Compound & Symmetry & Method & Remark & ΔH_mix relative to WMo3 (Immm) and CoMo3 (Immm) [meV atom⁻¹] \\
\hline
CoWMo6 & C2/m & PBEsol & not the ground state; doubtful: the cell and its end members may not have kept one structure & 15.03 \\